| Crystal | Case | Functional | Remark | Result |
|---|---|---|---|---|
| baddeleyite-type hafnium dioxide | nearest-neighbor Ta_Hf–S_O pair, charge +1, on the O site with 3 Hf at 2.04 to 2.14 Å, atom: Hf with 6 O at 2.03 to 2.25 Å and 1 S at 2.55 Å, 2.6 Å from the defect | HSE06 ΔSCF on r2SCAN geometries | such values missed their lab check, which had only other elements; the frozen core may make Hf's shifts 10 to 20% too large | Hf 4f core-level shift (CLS) referenced to the ideal bulk crystal 0.15 eV |
| (100)-oriented orthorhombic Hf₀.₅Zr₀.₅O₂ on amorphous SiO₂ | Hf atom (bonded to 1 N at 2.00 Å and 5 O at 2.00 to 2.31 Å; bonded to the added N; 0.6 Å into the orthorhombic Hf0.5Zr0.5O2 from the interface) at an O vacancy with added N (charge -1; 0.8 Å into the orthorhombic Hf0.5Zr0.5O2 from the interface) in a stack | r2SCAN ΔSCF on HSE06 geometries | atoms' shifts narrowly missed their lab check; one small model of the interface; the alloy is an ordered stand-in; the frozen core made Hf's shifts 21% too large in test molecules | Hf 4f binding energy shift with respect to the same atom without the defect -0.97 eV |